DFT results

fluorine diffusion along the (11-21)[1-100] symmetric tilt grain boundary in hexagonal close-packed ruthenium was studied in GGA-PBEsol (remark: the same calculation in r2SCAN missed its lab check), where its energy of F in the substitutional position above its ground-state configuration there equals 0.00 eV, its E(F_Ru + V_Ru pair) − E(most stable F state there) equals 1.13 eV and its E(F_i) − E(most stable F state there) equals 1.44 eV.